Computed values

compound & symmetry & system & theory & remark & result \\
\hline
a-SiO₂ with a surface OH coverage of 4.1 per nm² & - & reaction O-H* + SiMe(NMe2)3 → O-SiMe(NMe2)2* + HNMe2 (SiMe(NMe2)3 = tris(dimethylamino)(methyl)silane), 1.45 nm² cell, gas at 10 Pa & transition-state theory on optB88-vdW//r2SCAN+rVV10 & r2SCAN+rVV10 missed its lab check on sticking probabilities; one patch of a glass that a learned potential made; the slab has a lower form & lg(r_net / s⁻¹) per site, competing pathways excluded, T = 150 °C 2.4; lg(r_net / s⁻¹) per site, competing pathways excluded, T = 250 °C 1.4; lg(r_net / s⁻¹) per site, competing pathways excluded, T = 350 °C 0.5; lg(r_net / s⁻¹) per site, competing pathways excluded, T = 450 °C -0.1 \\
polar Pca2₁ phase of Hf₀.₅Zr₀.₅O₂ with 6.25 cat.% Cr and compensating vacancies on 1.56% of O sites & - & stress-free, one quasi-random Hf15Zr15Cr2O63 cell & PBEsol & not checked against measurements & lattice constant a 5.233 Å; unit-cell edge b 5.025 Å; lattice parameter c 5.041 Å \\
clean Cu(111) surface & - & C atom (in C6H6N; bonded to H and 2 C, and to Cu of the surface) of the adsorbed product of the step aniline → NHPh* + H* (aniline dissociates at a bond to H), coverage 1.14 per nm² & r2SCAN ΔSCF on r2SCAN+rVV10 geometries & its lab check passed, but had no case like this; the product may have lower forms & C 1s core-level binding energy relative to EF (calibrated against one experimental peak) 284.27 eV \\
polar Pca2₁ phase of Hf₀.₅Zr₀.₅O₂ with 3.12 cat.% Ba and compensating vacancies on 1.56% of O sites & - & (111) film at -3% biaxial strain, one quasi-random Zr16Hf15BaO63 cell & r2SCAN+rVV10 & - & cell volume normalized per cation site 32.61 Å3; mean polar shift of the anions from ideal fluorite positions 0.313 Å; mean biaxial stress (tension positive) -13.0 GPa \\
amorphous In-Ga-Zn oxide (In:Ga:Zn = 3:1:2) & - & Zn atom (neighbours O at 1.87, 1.97 and 1.99 Å; H at 1.91 Å; nearest metal In at 3.02 Å; 1.91 Å from the defect) at an O vacancy holding one H (charge +1; as H on metal; the missing O was bonded to 3 In and 1 Zn; nearest metals Zn at 2.0 Å, In at 2.2 Å, In at 2.5 Å, In at 2.5 Å and In at 3.6 Å) & LAK ΔSCF on r2SCAN geometries & not checked against measurements; a learned potential made the glass; without the cell's charged background, about 0.2 eV higher per unit of positive charge & Zn 2p core-level binding energy shift relative to the Zn average in the defect-free film 0.49 eV \\
Al(N(CH3)2)(acac) adsorbed on Al/Ir-terminated IrAl(110) & - & acac: acetylacetonate & r2SCAN+rVV10//rev-vdW-DF2 & the same calculation in rev-vdW-DF2 missed its lab check & formation energy E_f with respect to solid aluminum and gaseous CH₄, H₂O, NH₃ and H₂ 3.03 eV \\
tetragonal Hf₀.₅Zr₀.₅O₂ (P42/nmc) whose cation sites are 6.25% Y and 3.12% Ce and whose O sites are 1.56% vacant for charge compensation & - & stress-free, one quasi-random Zr15Hf14Y2CeO63 cell & r2SCAN+rVV10 & - & effective coordination number of yttrium 7.8; average length of bonds to Y 2.316 Å; effective coordination number of hafnium 6.4; average length of bonds to Hf 2.129 Å; effective coordination number of zirconium 6.9; average length of bonds to Zr 2.163 Å \\
freestanding (001)-oriented monoclinic Hf₀.₅Zr₀.₅O₂ (P21/c) thin film with a thickness of 6 cation layers & - & Hf and Zr in alternate planes, with 2 NH3 taken up on each face per 27 Å² cell & r2SCAN+rVV10 & not checked against measurements; sensitive to the arrangement of H & layer-averaged cation Bader charge (cation layer 1, numbered from the side with the higher vacuum level) 2.62 e; layer-averaged cation Bader charge (cation layer 2, numbered from the side with the higher vacuum level) 2.66 e; layer-averaged cation Bader charge (cation layer 3, numbered from the side with the higher vacuum level) 2.66 e; layer-averaged cation Bader charge (cation layer 4, numbered from the side with the higher vacuum level) 2.66 e; layer-averaged cation Bader charge (cation layer 5, numbered from the side with the higher vacuum level) 2.66 e; layer-averaged cation Bader charge (cation layer 6, numbered from the side with the higher vacuum level) 2.62 e \\
calcium- and germanium-codoped wurtzite GaN, with 16.7% and 16.7% of cation sites occupied, respectively & - & stress-free, one quasi-random Ga32Ca8Ge8N48 cell & r2SCAN & not checked against measurements & c-axis longitudinal speed of sound under open-circuit conditions 7.26 km/s \\
aqueous cleavage of the As-O bond of As(OH)2-OAs(OH)2 (a cluster model of the native oxide of a III-V compound of As) by HF & - & 3 further explicit waters, etchant at 1 mol/L, a second alternative to the lowest path found, associative path & PBE0-D3(BJ)/SMD//B3LYP-D4 & this method missed its lab check & largest free energy barrier at 25 °C measured from the reactants or any preceding minimum 71.9 kJ/mol \\
an isolated pair of neutral Ge and Mo atoms & - & lowest electronic state found, relative to the separate atoms & scalar-relativistic MP2 & not checked against measurements & interatomic potential at 1 Å 149.3 eV; interatomic potential at 1.1 Å 96.07 eV; interatomic potential at 1.2 Å 62.14 eV; interatomic potential at 1.3 Å 39.87 eV; interatomic potential at 1.4 Å 24.98 eV; interatomic potential at 1.5 Å 15.13 eV \\
the transition state of the gas-phase ligand exchange SiH3N(CH3)2 + SiCl4 → SiH2ClN(CH3)2 + SiHCl3 & - & singlet path & ωB97X-D3(BJ) & - & absolute frequency of the imaginary mode 140 1/cm; Hirshfeld partial charge summed over the first reactant's atoms 0.10 e \\
gallium zinc oxide (amorphous, 1 Ga per 1 Zn) & - & H atom (neighbours Zn at 2.05 Å (which has 3 O); nearest O at 2.64 and 2.89 Å; H at 0.764 Å) at an O vacancy holding two H (charge +1; as H2; the missing O was bonded to 2 Ga and 2 Zn; nearest metals Ga at 1.9 Å, Zn at 2.4 Å, Zn at 3.0 Å, Zn at 3.0 Å and Ga at 3.1 Å) & HSE06 on r2SCAN geometries & not checked against measurements; a learned potential made the glass; this form is never the stable one in HSE06 & A_iso(¹H) -11.9 MHz; principal ¹H hyperfine coupling constant of least magnitude 2.8 MHz; middle eigenvalue of the ¹H hyperfine matrix (ordered by magnitude) -18.9 MHz; ¹H A-tensor principal value (largest by absolute value) -19.5 MHz \\
wurtzite beryllium oxide & P6₃mc, #186 & silicon replacing beryllium (Si_Be), charge +2, no free-carrier scattering, 1e20 defects/cm³ & HSE06 (partly with r2SCAN force constants) + T-matrix and Boltzmann transport & the same calculation in r2SCAN missed its lab check on dopants that give free carriers; the defect's scattering is probably a little low & average phonon-defect scattering rate at 3 THz 0.41 ns⁻¹; average phonon-defect scattering rate at 4 THz 1.6 ns⁻¹; average phonon-defect scattering rate at 6 THz 13 ns⁻¹; average phonon-defect scattering rate at 8 THz 70 ns⁻¹; average phonon-defect scattering rate at 12 THz 85 ns⁻¹; average phonon-defect scattering rate at 16 THz 180 ns⁻¹ \\
gaseous Hf(CH2tBu)Cl3⁻ & - & doublet, anion of: trichloro(neopentyl)hafnium & ωB97X-D3(BJ) & - & Hirshfeld charge on Hf 0.38 e; Hirshfeld charge on the neopentyl ligand -0.36 e; Hirshfeld charge on each Cl atom -0.34 e; integrated spin density on the Hf atom (Hirshfeld partitioning) 0.82; Hirshfeld spin population on the neopentyl ligand 0.07; Hirshfeld spin population ρ_spin of each Cl 0.04 \\
gallium zinc oxide (amorphous, 1 Ga per 2 Zn) & - & O atom (bonded to 4 Zn; 3.17 Å from the defect) at an O vacancy (charge +2; the missing O was bonded to 1 Ga and 3 Zn; nearest metals Ga at 2.1 Å, Zn at 2.2 Å, Zn at 2.4 Å, Zn at 3.1 Å and Zn at 3.1 Å) & r2SCAN & not checked against measurements; a learned potential made the glass; without the cell's charged background, about 0.2 eV higher per unit of positive charge; with the core hole its sign may differ & O 1s binding energy shift in the initial-state approximation, relative to the O mean in the pristine film -0.21 eV; initial-state O 1s core-level shift (CLS) from the same atom's binding energy in the pristine structure -0.04 eV \\
interstitial H near the interface of amorphous HfO2 on amorphous In3GaZn2O8 & - & 6.3 Å into the amorphous In3GaZn2O8 from interface 1, bonded to 1 O at charge +1, bonded to 2 In at charge -1 & HISS & one site in one model; its depth differs with its charge; the same calculation in HSE06 missed its lab check & effective correlation energy U_eff at charge state 0 -4.25 eV \\
gaseous Sb(SiH3) & - & name: (silyl)antimony & ωB97X-D3(BJ) & - & Hirshfeld charge on Sb 0.04 e; net charge on the silyl ligand from Hirshfeld analysis -0.04 e; integrated spin density on the Sb atom (Hirshfeld partitioning) 1.83; SiH3 group spin population (Hirshfeld) 0.17 \\
Ge_3≡Ge• + H near the SiO₂/Ge(001) interface & - & 0.7 Å into the Ge from interface 1 & r2SCAN & one site in one model; shallow levels aren't counted; a lower structure may be missing & most stable charge state over the full Ge bandgap 0.00 e \\
CF₄ adsorbate on NH₂/NH-terminated β-Si₃N₄(0001) (6.0 NH₂ nm⁻², 6.0 NH nm⁻²) & - & coverage 0.67 per nm², intact & r2SCAN+rVV10 & - & net Bader charge of the adsorbate -0.03 e; adsorbate-induced shift of the vacuum level 0.08 eV \\
rhodium aluminide & Pm-3m, #221 & rhodium vacancy (V_Rh) & LAK + defect scattering theory & not checked against measurements; may not be converged with the cell's size & residual resistivity increase per at.% of defects, dilute limit 5.35 μΩ cm per at.% \\
amorphous In-Ga-Zn oxide (In:Ga:Zn = 1:3:2) & - & Ga atom (bonded to 5 O; 3.46 Å from the defect) at an O vacancy holding one H (charge -1; as H on metal; the missing O was bonded to 2 In, 1 Ga and 1 Zn; nearest metals In at 2.0 Å, In at 2.2 Å, Ga at 2.2 Å, Zn at 2.3 Å and Ga at 3.5 Å) & r2SCAN & not checked against measurements; a learned potential made the glass; metals trap two of the electrons, and in HSE06 such forms are almost never as stable as charge +1; without the cell's charged background, about 0.2 eV higher per unit of positive charge; with the core hole its sign may differ & Ga 1s binding energy shift in the initial-state approximation, relative to the Ga mean in the pristine film 0.38 eV; initial-state Ga 1s core-level shift (CLS) from the same atom's binding energy in the pristine structure -0.01 eV \\
tetragonal (P42/nmc) ZrO2 with Ba on 3.12% of the cation sites and compensating vacancies on 1.56% of the O sites & - & stress-free, one quasi-random Zr31BaO63 cell & HSE06 on r2SCAN+rVV10 geometries & not checked against measurements & theoretical bandgap energy (counting any defect levels) 5.5 eV \\
Bi_Se in free-standing monolayer InSe & - & - & r2SCAN+rVV10 & a lower bound, as the guest's own compounds aren't counted; not checked against measurements & zero-charge defect formation energy, indium-rich growth conditions, solid Bi as reference phase 1.28 eV; zero-charge defect formation energy, selenium-rich growth conditions, solid Bi as reference phase 2.48 eV \\